LDA gives a parallel HfSe$_{2}$ (top)/ZrSe$_{2}$ (bottom) bilayer along the AbC AbC → AbC BcA sliding path (atomic planes listed from the bottom, A/B/C for anions, layers strained to share one in-plane unit cell) (remark: not checked against measurements; rough, as the gap is nearly or fully closed) a change in the electrostatic potential step (vacuum above minus below) of -34.8 mV, a switchable 2D polarization (half the magnitude of the change in the vertical dipole per area) of 0.154 pC/m, a sliding barrier (out of AbC AbC stacking) of 52.31 meV per unit cell, a sliding barrier per area (out of AbC AbC stacking) of 4.433 meV/Å², a sliding barrier (out of AbC BcA stacking) of 0.61 meV per unit cell and a peak interlayer shear stress (out of AbC AbC stacking) of 720 MPa.

rev-vdW-DF2//r2SCAN+rVV10 gives the reaction Al(C2H5)* + 2 F* → Al vacancy + AlF2(C2H5)(g) at a top Al atom (originally bonded to 4 F and 2 O) on amorphous-state AlOF (with surface reconstruction, 1.39 nm² surface cell) (remark: not checked against measurements; one site of one small amorphous model) a desorption energy of the etch product of 4.31 eV.